Calculations on BiIn (P4/mmm, tetragonal) (pressurized to 1 GPa) with DFT-PBEsol yield a density of states within about 0.2 eV of the Fermi level of 0.573 states/eV per atom. With DFT-r2SCAN, we obtain for B<sub>2</sub>Al<sub>5</sub>As<sub>4</sub>Sb<sub>3</sub> (R3m, rhombohedral) a volume of 23 Å³ per atom. Calculations on RhTi (P4/mmm, tetragonal) with DFT-HSE06 yield a mean Fermi velocity of 5.623 10⁵ m/s. Calculations on C<sub>10</sub>H<sub>4</sub>Cl<sub>2</sub>N<sub>4</sub>S<sub>4</sub> (P2<sub>1</sub>/c, monoclinic) with DFT (LDA) yield a calculated smallest direct gap of 0.977 eV. With DFT-HSE06, we obtain for PdCo<sub>3</sub>Fe (P1, triclinic) (ordered Cm structure) a calculated band gap of 0.0 eV. Calculations on rock-salt YN (Fm-3m) (+2.25% shear strain between [001] and [110]) with DFT (LDA) yield an energy relative to the unstrained cell of 2.828 meV/atom and a shear stress of 2.914 GPa. Calculations on Rh<sub>3</sub>IrZr<sub>4</sub>As<sub>4</sub> (P-43m, cubic) with DFT-PBEsol yield a hole mass (harmonic mean over directions) of 0.347 m_e, a shear modulus (Hill average) of 64.06 GPa, a Young's modulus (Hill average) of 170.2 GPa, an elastic constant C11 of 233.7 GPa and an elastic constant C12 of 131.7 GPa. Calculations on PdFr<sub>2</sub>F<sub>6</sub> (Fm-3m, cubic) with SCAN+rVV10 yield a mean electron mass of 3.21 electron masses. Calculations on In<sub>2</sub>AgNi<sub>2</sub>Cu<sub>3</sub> (R3m, rhombohedral) with DFT-r2SCAN yield a density of states within about 0.2 eV of the Fermi level of 0.415 states/eV per atom. With DFT-HSE06, we obtain for MgGa2SSe3 (P1) (+2% uniaxial strain along [001]) a mean transverse strain of -0.607 %. Calculations on C<sub>8</sub>H<sub>2</sub>Br<sub>4</sub>O<sub>4</sub> (C2/m, monoclinic) with HSEsol yield a calculated band gap of 4.2 eV. Calculations on HgTiPt6 (P4/mmm) with PET-OMat-S (machine-learned potential) (remark: without LO-TO splitting) yield a top optical phonon of 224 cm⁻¹. Calculations on Ir<sub>2</sub>SbAsS<sub>2</sub> (P2<sub>1</sub>, monoclinic) with DFT-HSE06 yield a lattice constant a of 5.913 Å, a lattice constant b of 5.914 Å, a lattice constant c of 5.922 Å, a density of 10.35 g/cm³, a mean distance to the nearest neighbour of 2.386 Å and a β of the conventional cell of 91.19 °. Calculations on ZnAu<sub>3</sub>Y<sub>4</sub> (P4/mmm, tetragonal) (-3% biaxial strain in (001), no Poisson relaxation) with DFT-PBEsol yield a density of states within about 0.2 eV of the Fermi level of 0.664 states/eV per atom, an energy relative to the unstrained cell of 25.73 meV/atom and a mean in-plane stress, positive in tension of -6.604 GPa. Calculations on Ge2Bi2Te5 (Cm) with DFT-r2SCAN yield a volume of 33 Å³ per atom. Calculations on Pd<sub>4</sub>OsSc<sub>5</sub> (P4/mmm, tetragonal) with SevenNet-l3i5 (machine-learned potential) yield an energy of formation of -0.9 eV per atom. With rev-vdW-DF2, we obtain for SnHfS<sub>2</sub>Te<sub>2</sub> (P-3m1, trigonal) an energy of formation of -0.7 eV per atom. With rev-vdW-DF2, we obtain for La<sub>2</sub>GeI<sub>2</sub> (R-3m, rhombohedral) (pressurized to 6 GPa) a change in volume of -13.71 %. With PBEsol+DMFT, we obtain for GaCuV<sub>2</sub> (Ama2, orthorhombic) a calculated band gap of 0.0 eV. With LDA (VWN), we obtain for PuSbTe (P4/nmm, tetragonal) a density of states within about 0.2 eV of the Fermi level of 2.305 states/eV per atom, a spin polarisation near the Fermi level of 89.13 % and a largest spin moment on one atom of 4.865 μB. With DFT-PBEsol, we obtain for Pb3Cd3S2Se4 (P-3m1) an energy of formation of -0.5 eV per atom. With r2SCAN+D3(BJ), we obtain for ordered Cs<sub>2</sub>Rb<sub>2</sub>Zn<sub>0.5</sub>Hg<sub>0.5</sub>Bi<sub>2</sub> (C2/m, monoclinic) (pressurized to 1.5 GPa) a volume of 47 Å³ per atom. Calculations on NiMo<sub>8</sub> (I4/mmm, tetragonal) with DFT-HSE06 yield a density of states within about 0.2 eV of the Fermi level of 0.609 states/eV per atom. With OFR2, we obtain for MgPb<sub>3</sub>O (Pm-3m, cubic) an energy of formation of -0.3 eV per atom.